DFT results

transition-state theory on RPBE//r2SCAN+rVV10 gives the etch step (*Si)GeH2F + H2O(g) → *SiH + GeH2F(OH)(g) (H2O breaking the last Ge-Si back bond) on Si(111), with one H on each top Si atom (1.15 nm² cell) (remark: r2SCAN+rVV10 missed its lab check on barriers) a log10 of the rate of crossing the barrier in s⁻¹ (from the gas at 1 Torr, per free site, 25 °C) of -25.2, a log10 of the rate of crossing the barrier in s⁻¹ (from the gas at 1 Torr, per free site, 250 °C) of -13.4 and a log10 of the rate of crossing the barrier in s⁻¹ (from the gas at 1 Torr, per free site, 600 °C) of -7.0.
r2SCAN-D4//ωB97X-D3(BJ) gives the reaction Al(CF3)Cl2(g) + e⁻ → AlCl2(g) + CF3⁻(g) (remark: not checked against measurements) a thermochemical threshold energy at 0 K of 1.47 eV.
r2SCAN with half a core hole predicts that an O atom (neighbours Ga at 1.92 Å (which has 4 O), Ga at 1.94 Å (4 O), Zn at 2.00 Å (3 O), Zn at 2.34 Å (4 O); 2.68 Å from the defect) at an O vacancy (charge 0; the missing O was bonded to 2 In and 2 Zn; nearest metals In at 1.7 Å, Zn at 1.9 Å, In at 2.1 Å, Zn at 2.1 Å and Ga at 3.4 Å) in amorphous InGaZnO4 of low density (5.24 g/cm³) (remark: such values missed their lab check; a learned potential made the glass) has a shift of the onset of the O K-edge absorption (relative to the same atom without the defect) of -0.37 eV and a shift of the centroid of the O K-edge absorption (relative to the same atom without the defect) of -0.40 eV.
r2SCAN+rVV10 predicts that one NO molecule in vitreous SiO2 (at one cell's lowest site, centred 2.97 Å from the nearest atom of the undisturbed glass, closest contact N to O 2.87 Å) (remark: not checked against measurements; a learned potential made the glass; the search can miss sites where the gas takes an electron or reacts) has a solution energy (from the free gas, negative if bound) of -0.31 eV and a zero-point correction to the solution energy of 0.03 eV.
harmonic transition-state theory on optB88-vdW//rev-vdW-DF2 gives the reaction Mo(PF)* → Mo* + PF* on Mo(110) (remark: the same calculation in rev-vdW-DF2 missed its lab check on barriers) a log10 of the forward rate constant in s⁻¹ (200 °C) of 5.1, a log10 of the forward rate constant in s⁻¹ (300 °C) of 6.4, a log10 of the forward rate constant in s⁻¹ (400 °C) of 7.3 and a log10 of the backward rate constant in s⁻¹ (300 °C, per site at unit coverages) of 6.2.
r2SCAN+rVV10 on r2SCAN geometries gives interstitial Ru in amorphous In2O3 (charge -1, Fermi level at mid-gap, mean over cells' lowest sites) (remark: not checked against measurements; a learned potential made the glass; charge or spin leaves the guest in some cells) a solution energy (against bulk Ru) of 2.73 eV and a solution energy (against a free Ru atom) of -3.94 eV.
HSE06 on r2SCAN+rVV10 geometries predicts that wurtzite GaN with La on 8.33% of the cation sites ((0001) film at +3% biaxial strain, one quasi-random Ga44La4N48 cell, lowest unconstrained path found for polarization reversal in 48 formula units) has a calculated band gap (at the transition state) of 2.48 eV.
RPBE gives a silicon dangling bond back-bonded to three nitrogen atoms near the interface of Si3N4 on polar Al0.25Ga0.75N faces (5.1 Å into the amorphous Si3N4 from interface 2, the N face, (000-1), of Al0.25Ga0.75N against Si3N4, total charge 0, reaction: Si• + HF → Si-F + H) (remark: one path at one site in one model; not checked against measurements) an energy of the final state relative to the neutral dangling bond alone and HF in the gas of 0.29 eV and a reaction energy from separated reactants to separated products of -0.08 eV.